Within PBEsol, interstitial fluorine diffusion in ZrSiO4 in I4_1/amd (path: the lowest for long-range travel along one line, charge -1) (remark: a rival form or path lies close; not checked against measurements) is found to have a lowest eigenvalue of the saddle-point elastic dipole tensor relative to the orientation-averaged ground state (positive for lattice expansion) of -3.7 eV, an intermediate principal component of the activation elastic dipole, saddle point minus orientation-averaged ground state (positive if it expands the crystal) of 0.8 eV and a maximum eigenvalue of the elastic dipole difference P_saddle − ⟨Pgs⟩, with ⟨ ⟩ the average over orientations (positive = expansive) of 3.4 eV. Within HSE06, C migration by the vacancy mechanism in HfO2 in Pca21 (path: the lowest for long-range travel along one line, on O's site, paired with a vacancy of O, charge 0) (remark: a rival form or path lies close; not checked against measurements) is found to have a lowest eigenvalue of the saddle-point elastic dipole tensor relative to the orientation-averaged ground state (positive for lattice expansion) of -2.0 eV, an intermediate principal component of the activation elastic dipole, saddle point minus orientation-averaged ground state (positive if it expands the crystal) of 9.8 eV and a maximum eigenvalue of the elastic dipole difference P_saddle − ⟨Pgs⟩, with ⟨ ⟩ the average over orientations (positive = expansive) of 15.4 eV. Within HSE06, interstitial calcium diffusion in zinc-blende SiGe in F-43m (an ordered alloy, path: the lowest for long-range travel, charge +2) (remark: not checked against measurements) is found to have a lowest eigenvalue of the saddle-point elastic dipole tensor relative to the orientation-averaged ground state (positive for lattice expansion) of -8.1 eV, an intermediate principal component of the activation elastic dipole, saddle point minus orientation-averaged ground state (positive if it expands the crystal) of 7.8 eV and a maximum eigenvalue of the elastic dipole difference P_saddle − ⟨Pgs⟩, with ⟨ ⟩ the average over orientations (positive = expansive) of 7.8 eV. Within r²SCAN, oxygen-vacancy-assisted migration of oxygen-site fluorine in MgO (path: the lowest for long-range travel, charge +1) (remark: a rival form or path lies close; a doubtful electronic state; not checked against measurements) is found to have a lowest eigenvalue of the saddle-point elastic dipole tensor relative to the orientation-averaged ground state (positive for lattice expansion) of 6.9 eV, an intermediate principal component of the activation elastic dipole, saddle point minus orientation-averaged ground state (positive if it expands the crystal) of 9.7 eV and a maximum eigenvalue of the elastic dipole difference P_saddle − ⟨Pgs⟩, with ⟨ ⟩ the average over orientations (positive = expansive) of 15.6 eV. Within HSE06, nitrogen-vacancy-assisted migration of nitrogen-site phosphorus in beta-Si3N4 (path: the lowest for long-range travel along one line, charge +1) (remark: a rival form or path lies close; not checked against measurements) is found to have a lowest eigenvalue of the saddle-point elastic dipole tensor relative to the orientation-averaged ground state (positive for lattice expansion) of -7.3 eV, an intermediate principal component of the activation elastic dipole, saddle point minus orientation-averaged ground state (positive if it expands the crystal) of 3.6 eV and a maximum eigenvalue of the elastic dipole difference P_saddle − ⟨Pgs⟩, with ⟨ ⟩ the average over orientations (positive = expansive) of 13.4 eV. Within PBEsol, interstitial tin diffusion in β-Ga2O3 in C2/m (path: the lowest for long-range travel along one line, charge +2) (remark: a rival form or path lies close; not checked against measurements) is found to have a lowest eigenvalue of the saddle-point elastic dipole tensor relative to the orientation-averaged ground state (positive for lattice expansion) of -9.4 eV, an intermediate principal component of the activation elastic dipole, saddle point minus orientation-averaged ground state (positive if it expands the crystal) of 1.7 eV and a maximum eigenvalue of the elastic dipole difference P_saddle − ⟨Pgs⟩, with ⟨ ⟩ the average over orientations (positive = expansive) of 9.1 eV. Interstitial manganese diffusion in rutile SnO2 (path: the lowest for long-range travel along one line, charge +3) was studied in HSE06 (remark: the supercell may bias an open shell's anisotropy; not checked against measurements), where its lowest eigenvalue of the saddle-point elastic dipole tensor relative to the orientation-averaged ground state (positive for lattice expansion) equals 0.7 eV, its intermediate principal component of the activation elastic dipole, saddle point minus orientation-averaged ground state (positive if it expands the crystal) equals 2.8 eV and its maximum eigenvalue of the elastic dipole difference P_saddle − ⟨Pgs⟩, with ⟨ ⟩ the average over orientations (positive = expansive) equals 2.8 eV. Oxygen-vacancy-assisted migration of oxygen-site carbon in ZnO (path: the lowest for long-range travel, charge 0) was studied in HSE06 (remark: a rival form or path lies close; not checked against measurements), where its lowest eigenvalue of the saddle-point elastic dipole tensor relative to the orientation-averaged ground state (positive for lattice expansion) equals -5.1 eV, its intermediate principal component of the activation elastic dipole, saddle point minus orientation-averaged ground state (positive if it expands the crystal) equals 6.7 eV and its maximum eigenvalue of the elastic dipole difference P_saddle − ⟨Pgs⟩, with ⟨ ⟩ the average over orientations (positive = expansive) equals 10.4 eV. Within PBEsol, Zr migration by the vacancy mechanism in Pt in Fm-3m (path: the lowest for long-range travel, on Pt's site, paired with a vacancy of Pt) (remark: a rival form or path lies close; this method missed its lab check) is found to have a lowest eigenvalue of the saddle-point elastic dipole tensor relative to the orientation-averaged ground state (positive for lattice expansion) of -1.3 eV, an intermediate principal component of the activation elastic dipole, saddle point minus orientation-averaged ground state (positive if it expands the crystal) of 2.5 eV and a maximum eigenvalue of the elastic dipole difference P_saddle − ⟨Pgs⟩, with ⟨ ⟩ the average over orientations (positive = expansive) of 10.3 eV. Within PBEsol, He migration by the interstitial mechanism in Rh in Fm-3m (path: the lowest for long-range travel) (remark: this method missed its lab check) is found to have a lowest eigenvalue of the saddle-point elastic dipole tensor relative to the orientation-averaged ground state (positive for lattice expansion) of -2.8 eV, an intermediate principal component of the activation elastic dipole, saddle point minus orientation-averaged ground state (positive if it expands the crystal) of 1.0 eV and a maximum eigenvalue of the elastic dipole difference P_saddle − ⟨Pgs⟩, with ⟨ ⟩ the average over orientations (positive = expansive) of 6.8 eV. Aluminum-vacancy-assisted migration of aluminum-site vanadium in Al (path: the lowest for long-range travel) was studied in RPBE (remark: the same calculation in PBEsol missed its lab check), where its lowest eigenvalue of the saddle-point elastic dipole tensor relative to the orientation-averaged ground state (positive for lattice expansion) equals -0.8 eV, its intermediate principal component of the activation elastic dipole, saddle point minus orientation-averaged ground state (positive if it expands the crystal) equals 2.2 eV and its maximum eigenvalue of the elastic dipole difference P_saddle − ⟨Pgs⟩, with ⟨ ⟩ the average over orientations (positive = expansive) equals 7.7 eV. Within PBEsol, carbon-vacancy-assisted migration of carbon-site germanium in cubic diamond (C) (path: the lowest for long-range travel, charge -2) (remark: the same calculation in r2SCAN missed its lab check) is found to have a lowest eigenvalue of the saddle-point elastic dipole tensor relative to the orientation-averaged ground state (positive for lattice expansion) of -22.5 eV, an intermediate principal component of the activation elastic dipole, saddle point minus orientation-averaged ground state (positive if it expands the crystal) of 23.5 eV and a maximum eigenvalue of the elastic dipole difference P_saddle − ⟨Pgs⟩, with ⟨ ⟩ the average over orientations (positive = expansive) of 43.4 eV.